{"formula": "the reaction Ru(tmm)(CO)3* → Ru(CH2C(CH)CH2)(CO)3* + H* on Ru(10-15) precovered with 2.4 tmm per nm²", "case": "1.69 nm² cell, tmm: trimethylenemethane", "xc": "harmonic transition-state theory on optB88-vdW//rev-vdW-DF2", "remark": "the same calculation in rev-vdW-DF2 missed its lab check on clean surfaces' barriers; the barrier may be far too high, as the path may not begin at the reactant's lowest pose; may be too fast, as any rise to the separated fragments isn't counted", "log10 γ (reaction probability per gas-phase collision with the surface, no blocking by the layer, 300 °C)": 0.0}
{"formula": "the reaction HCHO* → CH2* + O* on Ir(111) precovered with 1.9 hfac per nm²", "case": "1.61 nm² cell, hfac: hexafluoroacetylacetonate", "xc": "harmonic transition-state theory on r2SCAN+rVV10//rev-vdW-DF2", "remark": "the same calculation in rev-vdW-DF2 missed its lab check on clean surfaces' barriers; any barrier to entering the layer is left out", "log10 γ (reaction probability per gas-phase collision with the surface, no blocking by the layer, 300 °C)": -3.4}
{"formula": "H stripping from AlH₃(N(CH₃)₃)* to AlH₂(N(CH₃)₃)* + H* on Rh(111) precovered with 6.0 Cl per nm²", "case": "1.01 nm² cell", "xc": "harmonic transition-state theory on optB88-vdW//rev-vdW-DF2", "remark": "the same calculation in rev-vdW-DF2 missed its lab check on clean surfaces' barriers; the saddle has no imaginary mode on a rigid slab; the saddle is mainly another motion than the bond's breaking; may be too fast, as any rise to the separated fragments isn't counted", "log10 γ (reaction probability per gas-phase collision with the surface, no blocking by the layer, 300 °C)": 0.0}